Computed values

We ran Boltzmann equation in the hybrid HSE06 on SiTe2O8 (space group C2) and found that its share of the lattice thermal conductivity that is tunnelling between modes at 300 K by the Boltzmann equation in HSE06 is 1.43 %, its ratio of the best direction's lattice thermal conductivity to the worst's at 300 K by the Boltzmann equation in HSE06 is 1.98, its lattice thermal conductivity in HSE06 at 300 K in the worst direction is 12.5 W/(m K), its mean width of the phonons, as a share of their frequency, at 300 K by the Boltzmann equation in HSE06 is 0.74 % and its mean lattice thermal conductivity at 300 K by the Boltzmann equation in HSE06 is 19.51 W/(m K).
We ran DFT-r2SCAN on the (101̄7) surface of rhombohedral IrBO₃ (space group R3̄c, #167) (remark: may be polar) and found that its surface energy is 1.79 J/m2.
When wurtzite BeSe (space group P6₃mc, #186) is calculated with r²SCAN+rVV10, the net magnetic moment is 0.00 μB/atom.
We ran DFT-r2SCAN on tetragonal TlSb₂O₆ (space group P4₂/mnm, #136) and found that its bulk modulus is 173 GPa.